Simulation summary

O vacancy with added Se near the amorphous SiO2/amorphous InGaZnO4 interface, 0.8 Å into the a-InGaZnO4 from interface 1 / HSE06 (remark: one site in one model; the glass itself may hold the carrier; this method missed its lab check) / trap energy ET − EV for the +2/0 transition, with respect to the a-InGaZnO4 valence band: 1.95 eV
O vacancy with added N near the amorphous Al2O3/amorphous InGaZnO4 interface, 0.4 Å into the a-Al2O3 from interface 2 / TASK (remark: one site in one model; a metastable level in HSE06; the glass itself may hold the carrier; includes a wider rearrangement of the stack; the same calculation in HSE06 missed its lab check) / trap energy ET − EV for the +3/+2 transition, with respect to the a-InGaZnO4 valence band: 0.92 eV / trap energy ET − EV for the +2/+1 transition, with respect to the a-InGaZnO4 valence band: 0.48 eV
O vacancy with added S near the amorphous HfO2/amorphous InGaZnO4 interface, 5.7 Å into the a-HfO2 from interface 1 / HSE06 (remark: one site in one model; one charge is only metastable; the passivant doesn't stay bonded at the defect; includes a wider rearrangement of the stack; an unsure charge correction; this method missed its lab check) / trap energy ET − EV for the +6/0 transition, with respect to the a-InGaZnO4 valence band: 3.03 eV